Within optB88-vdW//rev-vdW-DF2, the reaction CF2O* → CF2* + O* on Mo(110) (remark: not checked against measurements) is found to have a ΔE$_{rxn}$ (species adsorbed separately) of -1.04 eV. IrI* dissociation into Ir* + I* over Si-terminated IrSi(011) (axis order b < a < c) was studied in RPBE//rev-vdW-DF2 (remark: this method puts whole depositions too far uphill), where its ΔE$_{rxn}$ (species adsorbed separately) equals 0.41 eV. The reaction O-Zr(C5H5)(NMe2)2* → O-ZrH(C5H5)(NMe2)* + MeN=CH2 (β-hydride elimination; following O-H* + ZrCp(NMe2)3 → O-Zr(C5H5)(NMe2)2* + HNMe2; the grafted Zr is bonded to one O of the surface) on α-cristobalite SiO2(101) with 4.9 single silanols per nm² (1.63 nm² cell) was studied in ωB97M-V//r2SCAN+rVV10 with a CCSD(T) cluster correction (remark: not checked against measurements), where its reaction energy to the separated products equals 2.33 eV, its reaction energy with products still adsorbed equals 1.67 eV and its desorption energy of the gaseous product equals 0.65 eV. Within ωB97M-V//r2SCAN+rVV10, the reaction O-H* + MoOF4 → O-MoOF3* + HF on a-HfO$_{2}$ (6.7 OH/nm²) (surface cell area 1.19 nm²) (remark: not checked against measurements; one patch of a glass that a learned potential made) is found to have a ΔE$_{rxn}$ (separated reactants → adsorbed products) of -1.34 eV, a ΔE, separated reactants → separated products of -0.72 eV, an annealed-surface reaction energy, separated reactants to separated products of -1.50 eV and a desorption energy of the gaseous by-product of 0.62 eV. The reaction Mo(CO)6 → Mo(CO)5* + CO at a full inhibitor layer of butylamine (bound by BuNH2 + OH* → C4H10N* + H2O; 3.6 per nm²), less one molecule per cell, on a-Al$_{2}$O$_{3}$ (7.2 OH/nm²) (surface cell area 1.11 nm²) was studied in rev-vdW-DF2//r2SCAN+rVV10 (remark: not checked against measurements; one patch of a glass that a learned potential made; the separated products may be too high; the slab has a lower form), where its ΔE, separated reactants → separated products equals 0.89 eV. Within r2SCAN+rVV10, the reaction aniline → NHPh* + H* (by N-H scission, opening one of the surface's Si-Si bonds) on Si(100)-(2×1):H with one H per dimer atom (surface cell area 1.18 nm²) (remark: not checked against measurements) is found to have a ΔE$_{rxn}$ (separated reactants → adsorbed products) of -0.59 eV. Within r2SCAN+rVV10, the reaction AlMe3 → AlMe2* + Me* (AlMe3 = trimethylaluminium) at a full inhibitor layer of butanethiol (bound by BuSH → C4H9S* + ½ H2; 5.7 per nm²), less one molecule per cell, on bare Ru(0001) surface (surface cell area 1.57 nm²) (remark: not checked against measurements) is found to have a ΔE$_{rxn}$ (separated reactants → adsorbed products) of -1.14 eV. Within optB88-vdW//rev-vdW-DF2, MoO$_{2}$Cl$_{2}$(ads) → MoOCl$_{2}$(ads) + O(ads) on Si-terminated tetragonal MoSi$_{2}$(112) (remark: this method puts whole depositions too far uphill) is found to have a ΔE$_{rxn}$ (species adsorbed separately) of -0.37 eV. H loss from cyclo[C(CH$_{2}$CH$_{3}$)(O)CHCHCHCH]* to the surface, giving cyclo[C(CH$_{2}$CH$_{3}$)(O)CHCCHCH]* + H*, on Ir(211) was studied in RPBE//rev-vdW-DF2 (remark: not checked against measurements), where its ΔE$_{rxn}$ (species adsorbed separately) equals 0.49 eV. the reaction SiH3SiH2* → SiH3* + SiH2* on Si-terminated tetragonal WSi2(112) was studied in RPBE//rev-vdW-DF2 (remark: not checked against measurements), where its ΔE$_{rxn}$ (species adsorbed separately) equals -0.44 eV. Within r2SCAN+rVV10, the reaction O-H* + Ru(cymene)(chd) → O-Ru(chd)(cymene·H)* (Ru(cymene)(chd) = (1,3-cyclohexadiene)(p-cymene)ruthenium) on β-Si$_{3}$N$_{4}$(0001) with surface group densities of 6.0 nm⁻² (OH) and 6.0 nm⁻² (NH) (surface cell area 1.50 nm²) (remark: not checked against measurements; the slab has a lower form) is found to have an E(adsorbed products) − E(separated reactants), with the surface annealed of -0.09 eV. the surface reaction H$_{2}$_ads + Br_ads → HBr_ads + H_ads on W(110) was studied in RPBE//rev-vdW-DF2 (remark: not checked against measurements), where its ΔE$_{rxn}$ (species adsorbed separately) equals 1.33 eV. CH$_{2}$N* → HCN* + H* on the Al-terminated Al$_{3}$Ti(110) surface was studied in RPBE//rev-vdW-DF2 (remark: not checked against measurements), where its ΔE$_{rxn}$ (species adsorbed separately) equals 0.87 eV. CH$_{2}$CHNCH$_{2}$* → CH$_{2}$CNCH$_{2}$* + H* on the Si-terminated NiSi$_{2}$(111) surface was studied in RPBE//rev-vdW-DF2 (remark: not checked against measurements), where its ΔE$_{rxn}$ (species adsorbed separately) equals 0.66 eV. Within rev-vdW-DF2, dissociation of adsorbed SiI$_{3}$ into SiI$_{2}$* and I* on Si-terminated C54 TiSi$_{2}$(111) (remark: not checked against measurements) is found to have a ΔE$_{rxn}$ (species adsorbed separately) of -0.21 eV. the reaction Hacac* → acac* + H* on Al/Co-terminated CoAl(110) (Hacac: acetylacetone (enol), acac: acetylacetonate) was studied in rev-vdW-DF2 (remark: not checked against measurements), where its ΔE$_{rxn}$ (species adsorbed separately) equals -1.02 eV.